First-principles data

## ordered Mg0.5Zn0.5Se (#115), fluorine interstitial defect (F_i), alloy with ordered site occupancies
r²SCAN+rVV10 results
minimum F–Mg interatomic distance in charge state +1: 1.88 Å
minimum F–Mg interatomic distance in charge state 0: 1.86 Å